Computed values

r²SCANh gives silver metaantimonate in F-43m, #216 a magnetic moment of 0.0 μB/atom. the learned potential PET-MAD, at its own relaxed structure and not DFT's predicts that SrRh2Te5 in Pmn21 has a volume in a learned potential, at its own relaxed structure of 30.03 Å³ per atom, a formation energy in a learned potential, at its own relaxed structures of -0.679 eV per atom and an energy above rivals in a learned potential, at its own relaxed structures of 189 meV per atom. r²SCAN predicts that NiIn4C2 in P-3, #147 (non-spin-polarized) has a volume of 19 Å³/atom. r²SCAN+rVV10 predicts that ZrV2S5 in P2_1/m, #11 has a formation energy of -1.4 eV/atom. r²SCAN predicts that Sc2TiAl in Cmcm, #63 (remark: the magnetic order is undecided) has a largest atomic moment of 1.31 μB, a magnetisation of 0.36 T, a size of the spin polarisation at Fermi level of 23 % and a lead of parallel spins over the best other order of 1 meV per magnetic atom. r²SCAN+rVV10 predicts that Mg3SbO in Pm-3m, #221 has a formation energy of -1.2 eV/atom. r²SCAN+rVV10 predicts that LaHfSbO6 in P2_1/m, #11 has a theoretical band gap of 2.9 eV. r²SCAN gives Cu2SiO3(O2) in P2/c, #13 a largest atomic moment of 0.56 μB, a magnetisation of 0.00 T and a lead of parallel spins over the best other order of -79 meV per magnetic atom. r²SCAN gives Y3B2 in P-6m2 (remark: the magnetic order is undecided) a largest atomic moment of 0.30 μB, a magnetisation of 0.08 T, a size of the spin polarisation at Fermi level of 18 % and a lead of parallel spins over the best other order of 0.0 meV per magnetic atom. r²SCAN predicts that Sr2Al2HfO7 in P-42_1m, #113 has a bulk modulus of 92 GPa. r²SCAN+DMFT at 600 K with a fixed double counting gives TiPdSb in F-43m (double counting: fixed, bands: r2scan, kelvin: 600) a magnetic ions' share of the states at the poorer edge of the gap by DMFT, taken as 0 if there is no gap or a wide band sets it of 0.00 %. r²SCAN gives Ge3MoO8 (110) in C2/m, #12 a surface energy of 1.1 J/m2.